Simulation summary

Within ωB97X-D3(BJ), gaseous Mg(OiPr)2 (name: diisopropoxomagnesium) is found to have a Hirshfeld charge of the magnesium atom of 0.78 e and a Hirshfeld charge on each isopropoxo ligand of -0.39 e.